orthorhombic CaThBr6 (calcium thorium bromide) [Pmma] was studied in r²SCAN+rVV10, where its hole DOS effective mass equals 2.1 m0, its valence-band effective DOS at room temperature equals 7.5e+19 cm⁻³ and its energy separation between the two highest valence bands equals 0.10 eV.

Within r²SCAN+rVV10, triclinic Tl2CuI2F2 [P-1] is found to have a hole DOS effective mass of 2.2 m0, a valence-band effective DOS at room temperature of 8e+19 cm⁻³ and a valence-band separation E_v1 − E_v2 within the VBM spin channel of 0.03 eV.

Within r²SCAN+rVV10, monoclinic TaOSe [P2_1/c] is found to have a hole DOS effective mass of 1.8 m0, a valence-band effective DOS at room temperature of 6.1e+19 cm⁻³ and an energy separation between the two highest valence bands of 0.01 eV.

Within r²SCAN+rVV10, monoclinic NpSe2I2 [C2/m] is found to have a hole DOS effective mass of 6.3 m0, a valence-band effective DOS at room temperature of 3.9e+20 cm⁻³ and a valence-band separation E_v1 − E_v2 within the VBM spin channel of 0.00 eV.

Within r²SCAN+rVV10, triclinic Ba(NH3)2Se2 [P-1] is found to have a hole DOS effective mass of 4.1 m0, a valence-band effective DOS at room temperature of 2.1e+20 cm⁻³ and an energy separation between the two highest valence bands of 0.33 eV.

triclinic PbMgGe2Cl8 [P-1] was studied in r²SCAN+rVV10, where its hole DOS effective mass equals 3.4 m0, its valence-band effective DOS at room temperature equals 1.6e+20 cm⁻³ and its energy separation between the two highest valence bands equals 0.10 eV.

Within r²SCAN+rVV10, TlOH [P21] is found to have a hole DOS effective mass of 0.93 m0, a valence-band effective DOS at room temperature of 2.2e+19 cm⁻³ and an energy separation between the two highest valence bands of 1.84 eV.

Within r²SCAN+rVV10, triclinic PbC12N4H10Br2 [P-1] is found to have a hole DOS effective mass of 5.6 m0, a valence-band effective DOS at room temperature of 3.4e+20 cm⁻³ and an energy separation between the two highest valence bands of 0.39 eV.

orthorhombic ErSCl [Pmmn] was studied in r²SCAN+rVV10, where its hole DOS effective mass equals 2.3 m0, its valence-band effective DOS at room temperature equals 8.8e+19 cm⁻³ and its energy separation between the two highest valence bands equals 0.01 eV.

Within r²SCAN+rVV10, monoclinic InRhCl6 (indium rhodium chloride) [C2] is found to have a hole DOS effective mass of 5.9 m0, a valence-band effective DOS at room temperature of 3.6e+20 cm⁻³ and an energy separation between the two highest valence bands of 0.11 eV.

Ge3F8 [P21/c] was studied in r²SCAN+rVV10, where its hole DOS effective mass equals 4.5 m0, its valence-band effective DOS at room temperature equals 2.4e+20 cm⁻³ and its energy separation between the two highest valence bands equals 0.02 eV.

monoclinic LiAgFeBr5 (lithium silver iron bromide) [C2/c] was studied in r²SCAN+U+rVV10, where its hole DOS effective mass equals 5.6 m0, its valence-band effective DOS at room temperature equals 3.3e+20 cm⁻³ and its valence-band separation E_v1 − E_v2 within the VBM spin channel equals 0.00 eV.